At the HSE level, WBe8Si7As12P4 (P1) shows a computed bandgap energy of 1.02 eV.